Al2In3P4As in C2, (100) surface plane, 18.2 Å film / mTASK / E_vac − E_CBM 3.37 eV
Zn4MgSe4Te in Imm2, (100) surface plane, 8.2 Å film / DFT-LDA / E_vac − E_CBM 3.82 eV
MgInVCl6 in P312, (11-20) surface, 12.6 Å film / mBEEF / E_vac − E_CBM 6.01 eV
NbS2H in R3m, two-dimensional crystal, 4 layers / rev-vdW-DF2 (remark: doubtful) / E_vac − E_CBM 4.58 eV
PdGeSe4 in P2/m, two-dimensional crystal, 2 layers / r2SCAN+D3(BJ) / E_vac − E_CBM 5.44 eV
AuCaSb, slab model of the (10-10) surface, about 8 Å thick, with Ag for the outermost Au / GGA-PBEsol / E_vac − E_CBM 4.09 eV
TiWSi2C4 in P3m1, (11-20) surface plane, 6.3 Å film / rev-vdW-DF2 / E_vac − E_CBM 4.44 eV
CaRbCsCl4, slab model of the (100) surface, about 8 Å thick, with Sr for the outermost Ca / HSE06 hybrid DFT / E_vac − E_CBM 1.25 eV
Th2S2SeH2, cerium-for-thorium substitution (CeTh) in a sheet, 25% Ce / r2SCAN meta-GGA (remark: doubtful) / E_vac − E_CBM 6.21 eV
Na2KSb in Fm-3m, (110) surface plane, 8.2 Å film / vdW-DF-cx / E_vac − E_CBM 2.49 eV [lab value: Na2KSb (cubic, Fm-3m): electron affinity = 1 eV (p-type)]
GaInPSb in Cm, (010) surface plane, 6.3 Å film / GGA-PBEsol / E_vac − E_CBM 4.74 eV
zinc-blende AlAs in F-43m, (110) surface plane, 16.1 Å film / r2SCAN meta-GGA / E_vac − E_CBM 4.25 eV [lab value: AlAs (zincblende, F-43m): electron affinity = 3.5 eV (298 K)]
CaAl2Si2-type Mg2BaAs2, (11-20) surface plane, 11.2 Å film / HSE06 hybrid DFT / E_vac − E_CBM 2.66 eV
Y2CS in P63/mmc, (11-20) surface plane, 9.2 Å film / r2SCAN+rVV10 / E_vac − E_CBM 3.07 eV
ThNa2K2O4 in C2/m, (001) surface plane, 14.2 Å film / r2SCAN meta-GGA / E_vac − E_CBM 0.73 eV
AlPSiS, neutral sulfur-on-phosphorus antisite defect (SP) in a sheet, 48-atom cell / HSE12s (remark: doubtful: the cell's symmetry or starting geometry may have kept it from a lower structure) / E_vac − E_CBM 4.36 eV
VSiO3, slab model of the (001) surface, about 10 Å thick (on the ordered crystal's own axes), with Se for the outermost O / r2SCAN meta-GGA / E_vac − E_CBM 4.77 eV
BaHAt in P4/nmm, (100) surface plane, 14.2 Å film / HSEsol / E_vac − E_CBM 1.49 eV
InAlAsSb in P3m1, (11-20) surface, 8.6 Å film / HISS+SOC / E_vac − E_CBM 3.66 eV
cassiterite (SnO2), (101) surface plane, 5.3 Å film / HSEsol / E_vac − E_CBM 6.08 eV [lab value: SnO2 (P42/mnm): electron affinity = 4.3 eV]
Ga3TeSeS, aluminum-for-gallium substitution (AlGa) (next to 1 Ga, 1 S and 2 Te) in a sheet, 16.7% Al / GGA-PBEsol (remark: doubtful) / E_vac − E_CBM 3.75 eV
MgRb2HF3, slab model of the (100) surface, about 10 Å thick ({100} on the underlying tetragonal axes), with Cs for the outermost Rb / HSE06 hybrid DFT / E_vac − E_CBM 0.63 eV
CaLi2Br4 in C2/m, (110) surface plane, 12.1 Å film / HISS / E_vac − E_CBM 2.13 eV
AlN in P42/mnm, (110) surface plane, 9.4 Å film / AM05 / E_vac − E_CBM 3.23 eV [lab value: AlN (wurtzite, P63mc): electron affinity = 1.9 eV (298 K)]